First-principles data

| crystal | space group | case | measured | functional | result |
|---|---|---|---|---|---|
| CeNiGe | P6₃/mmc | - | - | PBEsol | lattice constant a 4.154 Å; lattice constant c 7.436 Å; density 8.113 g/cm³; mean distance to the nearest neighbour 2.610 Å |
| Ca₂Sr₂SiGe | P-4m2 | external pressure of 4.5 GPa | - | HSE06 | lattice constant a 5.068 Å; lattice constant c 7.158 Å; density 3.217 g/cm³; mean distance to the nearest neighbour 3.100 Å; shortest distance from Ca to its first shell of neighbours 3.098 Å; longest distance from Ca to its first shell of neighbours 3.106 Å |
| VReSe₃Te | Pm | (001) biaxial strain, ε = -3% | - | r2SCAN+D3(BJ) | lattice constant a 5.798 Å; lattice constant b 3.185 Å; lattice constant c 6.772 Å; density 7.989 g/cm³; mean distance to the nearest neighbour 2.497 Å; shortest distance from Se to its first shell of neighbours 2.423 Å |
| MgZr₆Al | Cmmm | P4/mmm atomic arrangement | - | r2SCAN | lattice constant a 6.259 Å; lattice constant b 6.267 Å; lattice constant c 8.839 Å; density 5.734 g/cm³; mean distance to the nearest neighbour 3.094 Å |
| AgSnGaF6 | P3 | -1.5% biaxial strain in the (0001) plane | - | r2SCAN+rVV10 | lattice constant a 5.478 Å; lattice constant c 4.415 Å; density 5.939 g/cm³; mean distance to the nearest neighbour 2.021 Å; shortest distance from Sn to its first shell of neighbours 2.412 Å; longest distance from Sn to its first shell of neighbours 2.452 Å |
| VMo₃ | Fm-3m | external pressure of 7.5 GPa | - | r2SCAN | lattice constant a 6.165 Å; density 9.604 g/cm³; mean distance to the nearest neighbour 2.670 Å; shortest distance from Mo to its first shell of neighbours 2.670 Å; longest distance from Mo to its first shell of neighbours 2.670 Å; change in volume -2.726 % |
| ZnIrF₆ | R-3 | - | - | r2SCAN | lattice constant a 4.987 Å; lattice constant c 13.85 Å; density 6.206 g/cm³; mean distance to the nearest neighbour 1.963 Å |
| Pb₃Sn₂SSe₄ | R3m | - | - | r2SCAN | lattice constant a 4.294 Å; lattice constant c 52.63 Å; density 7.153 g/cm³; mean distance to the nearest neighbour 3.017 Å |
| CoPtIr2Ge2Si6 | Pm | -1% biaxial strain in the (001) plane | - | r2SCAN | lattice constant a 6.955 Å; lattice constant b 3.902 Å; lattice constant c 7.143 Å; density 8.701 g/cm³; mean distance to the nearest neighbour 2.375 Å; shortest distance from Ge to its first shell of neighbours 2.382 Å |
| C8H9NOSe | P-1 | at 1.5 GPa | - | rVV10 | lattice constant a 5.552 Å; lattice constant b 8.084 Å; lattice constant c 9.191 Å; density 1.930 g/cm³; mean distance to the nearest neighbour 1.163 Å; mean distance from the Se site to its first shell of neighbours 1.856 Å |
| CaPt₂GaPb | P4/nmm | - | - | r2SCAN | lattice constant a 4.218 Å; lattice constant c 11.87 Å; density 11.12 g/cm³; mean distance to the nearest neighbour 2.755 Å; shortest distance from Ga to its first shell of neighbours 2.539 Å; longest distance from Ga to its first shell of neighbours 2.539 Å |
| TiNi4Al5 | P4/mmm | +1% biaxial strain in the (001) plane | - | r2SCAN | lattice constant a 2.887 Å; lattice constant c 15.22 Å; density 5.464 g/cm³; mean distance to the nearest neighbour 2.517 Å; shortest distance from Al to its first shell of neighbours 2.482 Å; longest distance from Al to its first shell of neighbours 2.487 Å |
| Zr₂GeC MAX phase | P6₃/mmc | (0001) biaxial strain, ε = +0.75% | - | r2SCAN | lattice constant a 3.367 Å; lattice constant c 13.62 Å; density 6.632 g/cm³; mean distance to the nearest neighbour 2.463 Å; shortest distance from C to its first shell of neighbours 2.320 Å; longest distance from C to its first shell of neighbours 2.320 Å |
| C6H18Cr2N12 | R-3 | at 2 GPa | - | r2SCAN+rVV10 | lattice constant a 10.78 Å; lattice constant c 10.40 Å; density 1.724 g/cm³; mean distance to the nearest neighbour 1.120 Å; shortest distance from Cr to its first shell of neighbours 2.028 Å; longest distance from Cr to its first shell of neighbours 2.073 Å |
| Hf₃ZrS₇Se | P3m1 | - | - | r2SCAN+D3(BJ) | lattice constant a 3.647 Å; lattice constant c 23.60 Å; density 5.681 g/cm³; mean distance to the nearest neighbour 2.552 Å |
| Hg₂Cd₆S₇Se | P3m1 | (11-20) biaxial strain, ε = +1% | - | HSE06 | lattice constant a 4.220 Å; lattice constant c 27.62 Å; density 5.434 g/cm³; mean distance to the nearest neighbour 2.570 Å; shortest distance from Cd to its first shell of neighbours 2.561 Å; longest distance from Cd to its first shell of neighbours 2.627 Å |
| Nb3W6Ta2Mo | Immm | at 1.5 GPa | - | r2SCAN | lattice constant a 4.535 Å; lattice constant b 9.075 Å; lattice constant c 9.612 Å; density 15.44 g/cm³; mean distance to the nearest neighbour 2.764 Å; shortest distance from Nb to its first shell of neighbours 2.756 Å |
| K2VCl3F | Immm | spins alternating (001) planes | - | r2SCAN | lattice constant a 4.957 Å; lattice constant b 4.151 Å; lattice constant c 15.92 Å; density 2.579 g/cm³; mean distance to the nearest neighbour 2.555 Å |
| TaW₄Cr₄ | I4/mmm | (001) biaxial strain, ε = +1% | - | r2SCAN | lattice constant a 9.243 Å; lattice constant c 3.031 Å; density 14.42 g/cm³; mean distance to the nearest neighbour 2.609 Å; shortest distance from Ta to its first shell of neighbours 2.694 Å; longest distance from Ta to its first shell of neighbours 3.031 Å |
| anti-K2NiF4-type K₄OBr₂ | - | - | a = 5.145, c = 16.527 Å (anti-K2NiF4 type) | r2SCAN | lattice constant a 5.146 Å; lattice constant c 16.52 Å; density 2.521 g/cm³; mean distance to the nearest neighbour 2.781 Å; shortest distance from Br to its first shell of neighbours 3.324 Å; longest distance from Br to its first shell of neighbours 3.643 Å |
| AuCuZn2 | Pmmn | -0.8% biaxial strain in the (001) plane | - | r2SCAN | lattice constant a 4.371 Å; lattice constant b 5.531 Å; lattice constant c 4.647 Å; density 11.57 g/cm³; mean distance to the nearest neighbour 2.657 Å; shortest distance from Zn to its first shell of neighbours 2.650 Å |
| Zr₆RuRh | I4/mmm | - | - | r2SCAN | lattice constant a 4.660 Å; lattice constant c 14.85 Å; density 7.735 g/cm³; mean distance to the nearest neighbour 2.908 Å; shortest distance from Zr to its first shell of neighbours 2.835 Å; longest distance from Zr to its first shell of neighbours 3.726 Å |
| NiCuCl₆ | R-3 | - | - | r2SCAN | lattice constant a 5.898 Å; lattice constant c 15.79 Å; density 3.508 g/cm³; mean distance to the nearest neighbour 2.268 Å |
| Ti₃Co₅Al₂ | P4/mmm | - | - | r2SCAN | lattice constant a 2.935 Å; lattice constant c 14.59 Å; density 6.503 g/cm³; mean distance to the nearest neighbour 2.528 Å |